DFT results

Formula; Space group; Case; Theory; Remark; Result
monoclinic gallium oxide; -; vanadium on the Ga site, Wyckoff letter i, multiplicity 4, bonded to 6 O, mean bond length 2.00 Å; DD-RSH-CAM; this method missed its lab check on levels; photoluminescence linewidth at 300 K for recombination of a conduction-band electron with the defect in charge state +1 0.78 eV
amorphous SiO2 with 4.1 OH per nm²; -; "band of the Si-O stretch of OH bonded to Si (mixed with the motion of the slab's own bonds; the higher in wavenumber of 2 such; 2 modes per cell) at the reacting site after the step O-H* + SiMe3(NMe2) → O-SiMe2(NMe2)* + CH4, 1.5 nm² cell"; GGA-PBEsol; "not checked against measurements; one small patch, and a learned potential made the glass; the product may have lower forms"; infrared band strength per cell for out-of-plane polarisation 86 km/mol
CH3(ads) layer on HfSi(210) (Si-term., b < c < a); -; lateral cell area: 1.07 nm²; RPBE//rev-vdW-DF2; "not checked against measurements; at best metastable in rev-vdW-DF2; a forced packing, past saturation"; ΔE_ads per adsorbate (mean, 13.1 nm^-2, negative = exothermic) -0.44 eV
YAG (YAG); Ia-3d; Zr on the Y site (Zr_{Y}); DD-RSH-CAM; "the carriers may be the host's own; a charge may not be stable; this method missed its lab check"; lowest value of q among the stable charge states -1 e